## CsRbPdSe2 (Imm2)
r2SCAN+rVV10 shifted to the HSE06 gap results
refractive index at 589 nm (along a): 3.16
refractive index at 589 nm (along b): 2.61
refractive index at 589 nm (along c): 2.12

## Er2Ni3B6 (Cmmm)
r2SCAN results
elastic constant (C44): 155 GPa
elastic constant (C55): 172 GPa
elastic constant (C66): 147 GPa

## Cs2Ca2US6 (C2/m)
r2SCAN+rVV10 shifted to the HSE06 gap results
refractive index at long wavelengths: 2.12
electronic permittivity: 4.51
refractive index at 589 nm: 2.27
birefringence at long wavelengths: 0.080
birefringence at 589 nm: 0.122
onset of direct absorption at 1 per μm: 2.92 eV

## CsKGa2I8 (R-3)
r2SCAN+rVV10 results
mean Bader charge (Cs): 0.85 e
mean Bader charge (K): 0.84 e
mean Bader charge (Ga): 1.05 e
mean Bader charge (I): -0.48 e

## Pt9SnSb2 (P2/m)
r2SCAN results
computed band gap: 0.00 eV

## CuNb3O8 (P21/c)
r2SCAN results
elastic constant (C44): 57.5 GPa
elastic constant (C55): 52.1 GPa
elastic constant (C66): 66.8 GPa
elastic constant (C15): -8.8 GPa
elastic constant (C25): -8.9 GPa
elastic constant (C35): -5.4 GPa

## Ac2SiO4(CO3) (P-1)
r2SCAN results
formation energy: -3.11 eV/atom

## La4InGa3 (R-3m)
r2SCAN results
mean Bader basin volume (La): 25.2 Å³
mean Bader basin volume (In): 32.9 Å³
mean Bader basin volume (Ga): 29.7 Å³

## La2InGaO6 (P21/c)
r2SCAN results
formation energy: -2.87 eV/atom

## Y5HgSe4 (I4/m)
r2SCAN+rVV10 results
mean Bader basin volume (Y): 16.1 Å³
mean Bader basin volume (Hg): 38.1 Å³
mean Bader basin volume (Se): 31.9 Å³

## Ba4O3F (Pm-3m)
r2SCAN results
volume: 21.1 Å³/atom

## CmSiBO5 (P31)
HSE06 results
computed band gap: 6.56 eV